Calculated properties

With SevenNet-0+D3(BJ) (machine-learned potential), we obtain for a Ru_Nb center in M-yttrium niobate (sublattice concentration 1/4) a ΔE_sub of 6.85 eV.
With PET-OMat-S (machine-learned potential), we obtain for a Pd_Pt center (4-fold site) in tetragonal Ba2Pt3AuGa4 (space group P-4m2) (sublattice concentration 1/12) a ΔE_sub of 0.12 eV.